Calculated properties

## AlTe (space group R3m), (0001) surface
r2SCAN+rVV10 results
surface energy per unit area: 0.12 J m-2

## orthorhombic cesium metatitanate (space group Cmcm, no. 63)
Boltzmann transport at a constant relaxation time (r2SCAN's bands fitted to HSE06's, with spin-orbit coupling) results
m*_cond (p = 10²¹ cm⁻³, T = 600 K): 5.49 m₀
Seebeck coefficient at 600 K and a hole concentration of 10²¹ cm⁻³ in the constant relaxation time approximation: 241 μV K⁻¹
n-type power factor anisotropy at 600 K (best-axis peak over worst-axis value at the same doping): 5.8
ratio of the maximum p-type power factor along the best axis to the worst-axis power factor at the same carrier concentration and 600 K: 4.9
Fermi surface complexity factor at an electron concentration of 10²¹ cm⁻³ and 600 K: 0.7
p-type Fermi surface complexity factor Nv*K* (10²¹ cm⁻³, 600 K): 1.4

## orthorhombic NiNbAs (space group Pnma, no. 62)
DFT (r2SCAN) results
volume: 14.1 Å³ per atom

## Ba3Ag3Au2 (space group Cmcm), (010) surface
DFT (r2SCAN) results
surface energy per unit area: 0.48 J m-2

## monoclinic ZnGeAsP (space group Cc, no. 9), temperature: 300
DFT (r2SCAN) results
c-axis lattice thermal conductivity at 300 K from the Boltzmann transport equation with r2SCAN: 23.50 W/(m·K)

## tetragonal Ni4RbAs3 (space group P4/mmm, no. 123)
DFT (PBEsol) results
mass density: 6.43 g/cm³
decomposition energy ΔEd (compound minus competing phases): 43 meV/atom
Fermi-level density of states: 0.63 per eV per atom

## tetragonal Sn2InI5 (space group I4/mcm, no. 140), (101)-oriented surface
r2SCAN+rVV10 results
surface energy per unit area: 0.21 J m-2

## ZrCuSiAs-type ZnLaAsO (space group P4/nmm, no. 129)
DFT (r2SCAN) results
lattice thermal conductivity along the most conductive direction at 300 K (BTE, r2SCAN): 7.67 W/(m·K)

## Zr5Al3N (space group P63/mcm), (21-31) surface
DFT (r2SCAN) results
surface energy per unit area: 1.91 J m-2

## monoclinic Ti4Pb2O9F2 (space group C2/m, no. 12)
r2SCAN+U results
E_f: -2.96 eV/atom

## monoclinic SbSe2 (space group C2/m, no. 12), gap: HSE06, wavelength: 589, thickness: 500
r2SCAN with independent particles and HSE06's gap, at long wavelengths results
independent-particle refractive index in the long-wavelength limit: 3.54
static birefringence Δn (IPA): 0.813

## Ba2ThS4 (space group Pbam), (110) surface
r2SCAN+rVV10 results
ionisation energy: 3.58 eV

## rhombohedral CdMgPo2 (space group R3m, no. 160)
hybrid DFT (HSE06) results
calculated bandgap energy: 0.88 eV

## chalcopyrite-type BeSiP2
optB86b-vdW results
volume: 16.7 Å³ per atom

## orthorhombic HgYCsSe3 (space group Cmcm, no. 63)
Boltzmann equation in r2SCAN results
Wigner coherence term as a fraction of the total lattice thermal conductivity at 300 K (r2SCAN, Boltzmann transport): 11.43 %
κph anisotropy (most conductive over least conductive direction) at T = 300 K in r2SCAN: 3.53
lattice thermal conductivity along the least conductive direction at 300 K (r2SCAN): 0.37 W/(m·K)
mode-averaged phonon linewidth normalized by frequency at 300 K with the r2SCAN meta-GGA: 3.8 %
average lattice thermal conductivity at 300 K from the Boltzmann transport equation with r2SCAN: 0.85 W/(m·K)

## monoclinic Ta2Ti3C4 (space group C2/m, no. 12)
phonons alone in r2SCAN, at 300 K results
mean free path of conduction electrons at 300 K with the r2SCAN meta-GGA: 7.7 nm